[harmonic transition-state theory on r2SCAN+rVV10//rev-vdW-DF2] reaction Pt(MeCp)(CH2)(CH3)2* → Pt(MeCp)(CH3)2* + CH2* on Si-terminated PtSi(011) (axes b < a < c) (remark: the same calculation in rev-vdW-DF2 missed its lab check on barriers; the barrier may be far too high, as the path may not begin at the reactant's lowest pose): log10 of the forward rate coefficient in s⁻¹ at 200 °C = -2.3, log10 of the forward rate coefficient in s⁻¹ at 300 °C = 0.5, log10 of the forward rate coefficient in s⁻¹ at 400 °C = 2.5, base-10 logarithm of the per-site reverse rate constant in s⁻¹ at 300 °C and unit coverages = -1.3
[ωB97M-V//r2SCAN+rVV10] otherwise H-passivated 4H-SiC(0001), reaction CH3* → CH2* + H* (decomposition of an adsorbed fragment; the group's H moves to a surface Si atom that is two bonds from its site) at two neighbouring top atoms (Si-CH3 and bare Si), lateral cell area of 0.98 nm² (remark: r2SCAN+rVV10 missed its lab check on barriers): reaction barrier = 1.48 eV, reverse reaction barrier = 1.00 eV
[r2SCAN + T-matrix] wurtzite AlN [P6_3mc, hexagonal], Ta at the Al position (TaAl), in the q = +2 charge state (remark: not checked against measurements; the defect's scattering is probably a little low; a weak resonance can come from the cell's size): ν_res for phonon scattering = 3.3 THz
[rev-vdW-DF2] H-transfer step from adsorbed CH3N(C)CH2CNCH3 to the Co(0001) surface, CH3N(C)CH2CNCH3* → CH3N(C)CH2CNCH2* + H* (remark: this method missed its lab check): Ea from the adsorbed reactant = 1.04 eV
[LAK on r2SCAN geometries] amorphous indium-gallium oxide (2:1 In:Ga), Ga atom (bonded to 4 O; 3.05 Å from the defect) at an O vacancy holding one H (charge +1; as H on metal; the missing O was bonded to 1 In and 2 Ga; nearest metals Ga at 2.1 Å, Ga at 2.5 Å, In at 3.1 Å, Ga at 3.2 Å and Ga at 3.6 Å) (remark: such values missed their lab check; a learned potential made the glass): ⁷¹Ga quadrupole coupling C_Q (eQV_zz/h) = -7.6 MHz
[HSE06-D3//r2SCAN+rVV10] SiH(NMe2)3 adsorbed on bare Cu2O(111), intact molecule, surface coverage 0.81 nm^-2 (remark: not checked against measurements; at best metastable, as a reacted form is lower in r2SCAN+rVV10): adsorption energy, defined as E(adsorbate/surface) − E(surface) − E(free adsorbate) = -1.85 eV
[r2SCAN+rVV10] slab model of the orthorhombic Pca21 Hf0.5Zr0.5O2 (001) surface (free-standing, 6 cation layers), polar axis c, Hf and Zr in alternate planes, with 1 × (O²⁻ added on the positive face and O²⁻ taken off on the negative face) per 26 Å² cell, faces named by its polarization as cut (remark: not checked against measurements; the film left that phase as it relaxed, and what it became depends on the search): average metal–oxygen bond distance for O bonded to 2 cations at the positively poled surface = 2.03 Å, average Bader charge on O atoms bonded to 2 cations at the positively polarized surface = -1.28 e, average metal–oxygen bond distance for O bonded to 3 cations at the positively poled surface = 2.05 Å, average Bader charge on O atoms bonded to 3 cations at the positively polarized surface = -1.27 e, average metal–oxygen bond distance for O bonded to 4 cations at the positively poled surface = 2.24 Å, average Bader charge on O atoms bonded to 4 cations at the positively polarized surface = -1.37 e
[r2SCAN+rVV10 on rev-vdW-DF2 geometries] α-cristobalite SiO2(101) with 4.9 single silanols per nm², ordered monolayer of the silanetriol C11H26O3Si (O-H* + R-Si(OH)3 → O-Si(OH)2R* + H2O, R = undecyl) (remark: not checked against measurements; the silanes aren't cross-linked; a small difference, which magnifies errors): energy change per molecule added on taking the packing density from 2.45 to 4.90 per nm² (negative if energy is released) = -1.5 eV
[ωB97M-V//ωB97X-D3(BJ)] gas-phase ion-pair formation e⁻ + Al(NEtMe2) → Al⁻ + NEtMe2⁺ + e⁻ (remark: not checked against measurements): 0 K thermochemical limit for the reaction = 7.86 eV
[r2SCAN on HSE06 geometries] beta-Si3N4, Sb at the Si position (SbSi), charge 0, spin 1/2, about Cs symmetry, nucleus: N with 2 Si at 1.67 to 1.70 Å and 1 Sb at 2.03 Å, 2.03 Å from the atom with the most spin, mean of 2 alike (remark: this charge is never the stable one; in a test radical the isotropic part was over 25% off the all-electron value): isotropic hyperfine parameter A_iso of ¹⁴N = 78.6 MHz, ¹⁴N anisotropic hyperfine constant b (A∥ = a + 2b) = 11.3 MHz
[r2SCAN with spin–orbit coupling + Boltzmann transport with a constant mean free path] VHfSi [P4/nmm, tetragonal], after r2SCAN structural relaxation (remark: the same calculation in r2SCAN missed its lab check; so anisotropic that a polycrystal's value can lie far from the mean): low-field Hall coefficient R0 for H ∥ a at T = 295 K = 1.75 ×10⁻¹⁰ m³/C, low-field ordinary Hall coefficient RH at 295 K for B ∥ c = 0.600 ×10⁻¹⁰ m³/C, ordinary Hall coefficient R0 in the weak-field limit at 295 K, averaged over directions (negative for electron-like carriers) = 1.37 ×10⁻¹⁰ m³/C
[HSE06] O vacancy with added NH near the a-HfO2/a-InGaZn4O7 interface, a-InGaZn4O7 side of interface 1, d = 0.6 Å (remark: one site in one model; the passivant doesn't stay bonded at the defect): net spin moment, q = +4 = 0.00 μB
[LC-ωPBE-D3(BJ)/SMD//B3LYP-D4] wet chemical oxidation of the Ge-Si bond in SiGe (cluster model GeF3-SiH3) by aqueous H2O2, 3 additional explicit water molecules, 1 M etchant, stepwise oxidation, alternative to the lowest pathway found (remark: this method missed its lab check; rough, as a constrained structure stands in for a saddle; ωB97M-V's barriers for Ge and SiGe are far above those from measured etch rates): Gibbs free energy barrier at 25 °C (largest rise from the reactants or any preceding minimum) = 91.1 kJ mol⁻¹
[LDA] SrTiO3–CaTiO3 perovskite superlattice with (001) orientation, alternating layers 1 and 1 cation planes thick, mechanically free (remark: not checked against measurements): energy measured from the phase-separated perovskites 0.5 SrTiO3 + 0.5 CaTiO3 = 69.3 meV per formula unit
[r2SCAN with semicore states] amorphous gallium-zinc oxide (1:5 Ga:Zn), Zn atom (bonded to 4 O at 1.88 to 2.08 Å), sample 2, generated by quenching, no defect introduced (remark: such values missed their lab check; a learned potential made the glass): C_Q (e²qQ/h) of ⁶⁷Zn = 31.5 MHz
[HISS] near-interface N-Si2 dangling bond in the Si3N4/Si(001) system, 0.1 Å into the amorphous Si3N4 from interface 1, total charge +1, reaction: N-H → bare N + H in a nearby bond (remark: one path at one site in one model; a carrier stays in the bands, so the reacting atoms have another charge; not checked against measurements): activation barrier in the forward direction = 2.76 eV, activation energy of the reverse reaction = 0.95 eV, EFS − EIS = 1.81 eV
[r2SCAN-D4/SMD//B3LYP-D4] aqueous cleavage of the B-O bond of [B(OH)F2-OSiH3]⁻ (a cluster model of borosilicate glass) by H3PO4, 3 additional explicit water molecules, 1 M etchant, dissociative pathway (remark: this method missed its lab check; no saddle was found, so a constrained structure stands in for it): G_rel(TS2) at 25 °C (B–O bond making, isolated reactants = 0) = 48.2 kJ mol⁻¹
[r2SCAN+rVV10] Ruddlesden-Popper Sr3Ti2O7 with 2 Sn for Ti in 2 formula units, lowest arrangement found, stress-free, space group P21/m (remark: not checked against measurements): VBM O fraction = 0.97, Ti contribution to the conduction band minimum = 0.87, O contribution to the conduction band minimum = 0.07
[PBEsol ΔSCF on r2SCAN geometries] TiN(001)–amorphous ZrO2–TiN(001) junction with O added at an areal density of 5.2 nm⁻², Ti atom (bonded to 2 O at 1.92 to 2.00 Å and 4 N at 2.10 to 2.29 Å; 0.6 Å outside the electrode's outer plane) in a stack (remark: atoms' shifts narrowly missed their lab check; one small model of the interface): Ti 2p3/2 binding energy relative to the Fermi level, calibrated to one measured line = 456.60 eV, XPS binding-energy shift of Ti 2p referenced to the average line in the electrode's interior = 1.07 eV, initial-state ΔBE(Ti 2p) vs. mean line in the electrode interior = 1.03 eV, final-state term of ΔEB(Ti 2p) relative to the mean EB in the electrode interior = 0.04 eV
[r²SCAN] am-InGaZnO4, O atom (bonded to 1 In and 2 Ga; 2.47 Å from the defect) at an O vacancy holding two H (charge 0; as two H on metals; the missing O was bonded to 2 Ga and 1 Zn; nearest metals Ga at 1.7 Å, Ga at 1.9 Å, Zn at 2.0 Å, Zn at 3.8 Å and In at 3.9 Å) (remark: such values missed their lab check; a learned potential made the glass): ¹⁷O quadrupole coupling C_Q (eQV_zz/h) = 6.87 MHz, electric-field-gradient (EFG) asymmetry η = 0.14
[r2SCAN+rVV10//rev-vdW-DF2] Sc(CH3NC(CH3)NCH2)Cp2 adsorbed on Sc/Si-terminated ScSi(010) (axes c < a < b) (remark: the same calculation in rev-vdW-DF2 missed its lab check; the program warned about an electronic state): formation energy w.r.t. Sc(s) + CH4(g) + NH3(g) + H2(g) = 12.23 eV
[LDA] B-doped wurtzite AlN with B on 8.33% of cation sites, filling adjacent (0001) planes one after another, fully relaxed Al44B4N48 supercell (remark: the same calculation in r2SCAN+rVV10 missed its lab check): thickness-extensional coupling factor squared, k_t² = 7.6 %
[PBEsol ΔSCF on r2SCAN+rVV10 geometries] Mo(110)-(2×1)-O (θ = 1/2, 3-fold hollow sites), O atom (bonded to C; O-C 1.13 Å) of intact adsorbed Mo(CO)6, at a coverage of 0.89/nm² (remark: its lab check passed, but had no case like this; at best metastable, as a reacted form is lower): O 1s binding energy (referenced to the Fermi level, calibrated to one measured line) = 533.07 eV
[ωB97M-V/SMD//B3LYP-D4 with no outer waters] [Co(C2H6O7P2)(H2O)4]⁺ in aqueous solution, octahedral, singlet, ligand bound by 2 phosphoryl O, protonated at alcohol O and phosphoryl O ×2; ligand, in any protonation state: 1-hydroxyethane-1,1-diphosphonate: intrinsic atomic orbital (IAO) charge of the Co atom = 1.50 e, intrinsic atomic orbital charge on the 1-hydroxyethane-1,1-diphosphonate ligand = -1.19 e, mean IAO fragment charge per aquo ligand = 0.17 e, IAO partial charge of the most positively charged hydrogen atom = 0.453 e
[LDA on r2SCAN+rVV10 geometries] Sc in place of Al paired with O in place of N at the 180° domain wall on (10-10) in wurtzite AlN, the zigzag inversion boundary IDB*, charge +1, defect at (0.333, 0.667, 0) and (0.667, 0.333, 0) of the non-polar parent's cell, one defect per 93 Å² of wall, wall moving held flat (remark: not checked against measurements; uncorrected for its images' field, which can attract the wall): barrier to the wall stepping through the defect in the more favorable direction = 2.391 eV, Eb (wall step through the defect, harder direction) = 2.394 eV, highest overall energy barrier for domain-wall motion past the defect in the easier direction = 3.091 eV, overall DW propagation barrier across the defect site (harder direction) = 3.146 eV
[RPBE//rev-vdW-DF2] splitting of chemisorbed SiCl3CH3 into adsorbed SiCl2CH3 and a chlorine adatom on Si-terminated WSi2(112) with the tetragonal structure (remark: not checked against measurements): reaction energy for separately adsorbed reactants and products = -1.25 eV
[r²SCAN] amorphous In-Ga-Zn-O (In:Ga:Zn = 1:3:2), O atom (neighbours Ga at 1.82 Å (which has 4 O), Zn at 1.94 Å (4 O), Ga at 1.97 Å (4 O); 2.6 Å from the defect) at interstitial H (charge -1; as H on metal; nearest metals Ga at 1.6 Å, Zn at 1.8 Å, Ga at 3.0 Å, Ga at 3.3 Å and Zn at 3.4 Å) (remark: such values missed their lab check; a learned potential made the glass; usually not the lowest form at this charge): ¹⁷O quadrupole coupling C_Q (eQV_zz/h) = 6.44 MHz, electric-field-gradient (EFG) asymmetry η = 0.37
[HSE06] diamond cubic Si, Si vacancy paired with a H interstitial defect (Vac_Si–H_i), lowest-energy structure taken separately for each charge (remark: it may have changed its form): ε(+1/0) − E_VBM at -2% (001) biaxial strain, lowest-energy orientation = 0.049 eV, (+1/0) charge transition level above the VBM at -1% strain under uniaxial stress along [110], most favorable defect orientation = 0.073 eV
[HSE06 (relaxed in HSE06)] N on O's site in amorphous Ga-Zn oxide (Ga:Zn = 1:1), at an O site originally bonded to Ga at 1.89 Å, Zn at 1.94 Å, Zn at 1.97 Å, Zn at 2.05 Å (remark: a learned potential made the glass; not checked against measurements, and a related check on crystals missed; one site in one model): E_CBM - E(+1/0) = 1.42 eV, E_CBM - E(0/-1) = 1.66 eV, E(+1/-1) - E_VBM = 1.41 eV, E(+1/0) - E_VBM = 1.53 eV, E(0/-1) - E_VBM = 1.29 eV
[HISS + transition-state theory with r2SCAN prefactors] O-vacancy defect in an a-In-Zn-O film composition of In:Zn = 1:3 (atomic), N = 153 atoms, sample 1 (remark: a learned potential made the glass; not checked against measurements): activation energy of the defect's diffusivity at charge +2, 100 to 400 °C = 1.04 eV, log10 of the diffusion prefactor in cm²/s (charge +2, 100 to 400 °C) = -0.8
[PBEsol on r2SCAN+rVV10 geometries] short-circuited Mo(110)/Hf0.5Zr0.5O2(001)/Mo(110) capacitor with a polar Pca2_1 film, 8 cation planes thick, ordered alloy, bcc Mo strained to fit the film, single domain, polarization counted from cubic fluorite, with Si in place of all the outermost cations at its top interface, polarized toward the top interface (remark: the same calculation in HSE06 missed its lab check; an interface reacted): conduction-band offset from the electrode Fermi level (P away from the interface) = 1.29 eV, EC − EF at the interface that the polarisation points towards = 0.68 eV, EF − EV at the interface that the polarisation points away from = 2.73 eV, depth of the valence-band maximum below the electrode Fermi level (P toward the interface) = 3.34 eV
[RPA@PBEsol//r2SCAN+rVV10] H2O adsorbed on the W(110)(2×1)-O surface with O in threefold hollows at 1/2 ML, intact molecule, surface coverage 0.88 nm^-2 (remark: not checked against measurements): adsorption energy, defined as E(adsorbate/surface) − E(surface) − E(free adsorbate) = -0.56 eV